| Formula | Case | Theory | Remark | Formation energy of the added H (relative to H2 at 0 K, uncorrected) [eV] | Number of electrons that the defect gives the bottom electrode's own atoms (Bader) | Number of electrons that the defect gives the top electrode's own atoms (Bader) | Bader charge of the added H [e] |
|---|---|---|---|---|---|---|---|
| wurtzite Al0.67Sc0.33N(0001) film sandwiched between Ti-terminated TiN(111) electrodes under short-circuit conditions | 8 cation planes thick, ordered alloy with zigzag chains of the rarer cation, rock-salt TiN strained to fit the film, abrupt single-domain model, polarized from bottom to top, with one added H atom in the layer of cation plane 4 from the bottom, one per 55 Å², neutral cell | r2SCAN+rVV10 | not checked against measurements; the electrode is strained by up to 5.6% | 1.40 | 0.21 | -0.02 | 0.34 |